Calculated properties

At the DFT (PBEsol) level, the band of the Si-O stretch of OH bonded to Si (mixed with the bend of OH bonded to Si; motion of the slab's own bonds; 5 modes per cell) at the reacting site before the step O-H* + Hf(OEt)4 → O-Hf(OEt)3* + EtOH on Q³ α-cristobalite SiO2(101) surface (4.9 SiOH nm⁻²) (cell area 1.6 nm²) (remark: such values missed their lab check in r2SCAN+rVV10) shows a harmonic band position averaged over modes with intensities as weights of 905 1/cm.